[r2SCAN+rVV10] one Ta atom on free-standing monolayer 1H-WS2 with O in place of one S of the upper face, at the transition state for passing through: shortest Ta-W distance = 2.53 angstrom, energy penalty for distorting the sheet = 8.52 eV
[r²SCAN] O vacancy in amorphous In–Ga–Zn–O with a cation ratio In:Ga:Zn of 4:2:3, 168-atom supercell, sample 6, E_F at the CBM, referenced to ½O2 (remark: a learned potential made the glass; not checked against measurements): formation energy at the most stable site in charge state 0 = 2.65 eV